Calculated properties

1. Ga4TeSeS2 (Cm, No. 8), two-dimensional (2D) nanosheet, 2 layers: r2SCAN+D3(BJ) (remark: doubtful) electron affinity (EA) 4.32 eV
2. Cd2SeTe (R3m), (11-20) surface, 9.1 Å film: PBE electron affinity (EA) 4.19 eV
3. ordered In0.5Ga0.5Sb(11-20) surface (P3m1, No. 156), 9.1 Å film: PBE electron affinity (EA) 3.83 eV
4. ZnBe3STeSe2(010) surface (Cm, No. 8), 11.4 Å film: r2SCAN+D4 electron affinity (EA) 3.94 eV
5. HgCd2MgSe4(010) surface (Cm, No. 8), 8.6 Å film: AM05 electron affinity (EA) 4.26 eV
6. LiNbS3 (R3c), (11-20) surface, 9.5 Å film: PBE electron affinity (EA) 5.18 eV
7. Hg3ZnSe2Te2 (Cm), (010) surface, 8.7 Å film: r2SCAN+rVV10 electron affinity (EA) 4.30 eV
8. LiBiSeTe (Pmn21), (100) surface, 6.7 Å film: HSE06@PBE electron affinity (EA) 4.10 eV
9. ordered AlP0.5As0.5(11-20) surface (P3m1, No. 156), 3.9 Å film: LDA electron affinity (EA) 3.99 eV
10. ZrSiO4, (001) film, about 8 Å thick, with Se for the outermost O: LDA electron affinity (EA) 4.52 eV
11. wurtzite ZnTe (P63mc), (10-10) surface, 11.1 Å film: PBEsol electron affinity (EA) 3.48 eV; vs measured: ZnTe (cubic, F-43m): electron affinity 3.5 eV
12. 1T-HfS2 (P-3m1, No. 164), two-dimensional (2D) nanosheet, 2 layers: LDA electron affinity (EA) 5.48 eV
13. zinc blende CdTe(110) surface (F-43m, No. 216), 11.5 Å film: PBEsol electron affinity (EA) 3.94 eV; vs measured: CdTe (zinc blende, F-43m): electron affinity 4.3 eV
14. GeSi3C(010) surface (Cm, No. 8), 7.1 Å film: r2SCAN electron affinity (EA) 4.87 eV
15. ordered Zr0.5Ti0.5O2(010) surface (P2_12_12, No. 18), 12.8 Å film: PBE electron affinity (EA) 3.90 eV
16. HfNbO4 (P21/c), (001) surface, 10.6 Å film: LDA electron affinity (EA) 4.05 eV
17. rhombohedral In2O3(0001) surface, 7.4 Å film: LDA electron affinity (EA) 5.67 eV; vs measured: In2O3 (Ia-3): electron affinity 4.5 eV
18. ST12 Ge(001) surface, 7.0 Å film, hydrogen-capped: r2SCAN electron affinity (EA) 3.57 eV
19. BaHfO2 (R3m), (11-20) surface, 5.5 Å film: LDA electron affinity (EA) 1.75 eV
20. SnPbBr6 (R3, No. 146), two-dimensional (2D) nanosheet, 1 layer: r2SCAN (remark: doubtful) electron affinity (EA) 5.18 eV
21. GaAlAs2, (11-20) film, about 10 Å thick ({110} on the underlying cubic axes): PBE electron affinity (EA) 4.30 eV
22. ordered Sc0.5Al0.5N(11-20) surface (P3m1, No. 156), 10.0 Å film: LDA electron affinity (EA) 2.40 eV
23. KO3Br(11-20) surface (R3m, No. 160), 14.8 Å film: r2SCAN electron affinity (EA) 2.25 eV
24. rhombohedral GaLaO3(11-20) surface, 11.2 Å film: PBE electron affinity (EA) 3.53 eV
25. SnPbSTe(11-20) surface (R3m, No. 160), 8.6 Å film: HSE06 electron affinity (EA) 3.47 eV
26. Si3H, two-dimensional (2D) nanosheet, with Cl for the outermost H: vdW-DF2 electron affinity (EA) 4.66 eV
27. ordered PbSe0.6Te0.4(100) surface (C2/m, No. 12), 12.7 Å film: rSCAN electron affinity (EA) 3.86 eV
28. NbYO4(001) surface (P2/c, No. 13), 8.0 Å film: LDA electron affinity (EA) 3.90 eV
29. zinc blende GaSb(110) surface, 17.3 Å film: LDA electron affinity (EA) 4.16 eV; vs measured: electron affinity 4.06 eV (single crystal, (110) face, photoelectric threshold minus gap)
30. zinc-blende SiGe (F-43m), (110) surface, 7.9 Å film, hydrogen-capped: PBE electron affinity (EA) 3.33 eV
31. Na2HgO2 (I4/mmm), (110) surface, 9.8 Å film: PBE electron affinity (EA) 2.88 eV
32. cubic K2SiF6(110) surface, 5.7 Å film: PBE0@PBE electron affinity (EA) 0.85 eV